Calculated properties

## O vacancy near the o-Hf0.5Zr0.5O2(100)/a-Al2O3 interface, 5.9 Å into the orthorhombic Hf0.5Zr0.5O2 from interface 1, total charge 0, reaction: among the atoms of the O vacancy + H2, a step that breaks Zr-H and Hf-H and forms Hf-H
RPBE results
remark: one path at one site in one model; a more direct path may be much lower; a doubtful saddle; no saddle lies above both ends; not checked against measurements
reverse barrier: 0.81 eV

## normal Si-O bond near the amorphous SiO2/amorphous InGaZnO4 interface (model 2), 0.8 Å into the amorphous SiO2 from interface 2, total charge 0, reaction: Si-O + H2 → Si-H + H-O
RPBE results
remark: one path at one site in one model; the climb out of an intermediate well exceeds this barrier; more than one step, with one saddle converged; no saddle lies above both ends; not checked against measurements
reverse barrier: 0.00 eV

## C₃≡Si• defect near the nitrided SiO2/4H-SiC interface on the (0001) and (000-1) faces, 0.7 Å into the 4H-SiC from interface 1, the Si face, (0001), of 4H-SiC against nitrided SiO2, total charge 0, reaction: Si• + H2S → Si-SH + H
RPBE results
remark: one path at one site in one model; the bonds that change differ from those named; the end was held apart, and is no minimum; a doubtful saddle; no saddle lies above both ends; not checked against measurements
reverse barrier: 0.00 eV

## threefold-coordinated Si atom with one dangling bond and three Si neighbours, near the interface between Si2N2O and Si(001), 1.0 Å into the Si from interface 2, total charge 0, reaction: Si• + H2O → Si-OH + H
HISS results
remark: one path at one site in one model; the bonds that change differ from those named; the released atom ends up bonded, not free; not checked against measurements
reverse barrier: 1.58 eV